First-principles data

La3MnWO6S3 (P63/m); r2SCAN; electron density of states mass 12 m_e; effective density of conduction states at 300 K 1.1e+21 per cm³; distance to the next conduction band of its spin 0.01 eV; hole mass 15 m_e; hole density of states mass 9.4 m_e; effective density of valence states at 300 K 7.2e+20 per cm³